Calculated properties

the reaction CF3CHO* → CF3CO* + H* on Rh(211) | optB88-vdW//rev-vdW-DF2 (remark: not checked against measurements) | ΔE of reaction with adsorbates at infinite separation -0.25 eV
4H-silicon carbide, hydrogen at an interstitial site (Hᵢ), 4H polytype, charge -1, atom: C with 4 Si at 1.86 to 1.90 Å, 2.2 Å from the defect | r2SCAN ΔSCF (remark: such values missed their lab check) | ΔEB(C 1s) relative to the same site in the perfect lattice -0.61 eV | C 1s binding energy minus its site-averaged value in the defect-free lattice -0.58 eV | initial-state component of the carbon 1s XPS chemical shift, referenced to the same crystallographic site in the defect-free host -0.58 eV | final-state term of the C 1s CLS (referenced to the equivalent site in the defect-free bulk) -0.03 eV